Simulation summary

When orthorhombic Al2W3O12 is calculated with hybrid DFT (HSE06), the computed smallest direct gap is 6.18 eV.